crystal  symmetry  case  functional  result
In5GaTe3Se3  Cm  sheet, 2 layers  r²SCAN+D3(BJ)  ⟨d_NN⟩ 2.637 Å; vertical height h between the lowest and highest atoms 14.31 Å; mean layer spacing 8.698 Å
lautite (CuAsS)  Pnma  (001) slab, 8.2 Å film  DFT-PBE  surface energy 0.9 J/m^2